First-principles data

GeAs4STe6 (P-3m1), biaxially strained by +1.5% in the (0001) plane | r2SCAN0 | computed Eg^dir 1.148 eV
SrBi2O6 (P-31m), at 2.5 GPa | r2SCAN meta-GGA | computed Eg^dir 2.012 eV
chalcopyrite ZnGeAs2 (I-42d) | evGW@r2SCAN | computed Eg^dir 1.222 eV; vs experiment: band gap = 1.15 eV
In2AlGaSe6 (R3m) | r2SCAN+D3(BJ) | computed Eg^dir 1.021 eV
Si5Ge4Sn (Imm2), -2.4% uniaxial strain along [001] | GFN1-xTB (tight binding) (remark: doubtful: the gap is so narrow that the bands may be crossed or inverted) | computed Eg^dir 0.064 eV
K2InAsI6 (R3) | revM06 | computed Eg^dir 2.248 eV
InB3N2As2 (Pmm2) | HSEsol | computed Eg^dir 0.496 eV
MgCd6S7 (R3m), biaxially strained by -0.75% in the (0001) plane | DFT (PBEsol) | computed Eg^dir 1.206 eV
Ba2ZnO3 (P-3m1) | PBEsol+D3(BJ) | computed Eg^dir 2.234 eV
Cs3K3Bi2 (P3m1) | HSEsol | computed Eg^dir 0.462 eV
Ca4Mg4Si3Ge (I4mm), biaxially strained by +0.5% in the (001) plane | SOGGA11 | computed Eg^dir 0.387 eV
C2HgN2 (I-42d), at a pressure of 2 GPa | HSE06+D3 | computed Eg^dir 6.278 eV | harmonic mean of the directional hole effective masses 2.189 m_0
Pt3S2Te2Se2, 2D sheet, +1% in-plane biaxial strain | DFT (PBEsol) | computed Eg^dir 0.965 eV
Na2Pd3O4 (Immm) | LAK | computed Eg^dir 0.741 eV
CdHgSeTe (Pmm2), biaxially strained by +1% in the (010) plane | HSE06 hybrid DFT | computed Eg^dir 0.404 eV
W2MoSe6 (P-6m2), biaxially strained by -1.5% in the (0001) plane | GW (G₀W₀@HSE06) | computed Eg^dir 2.282 eV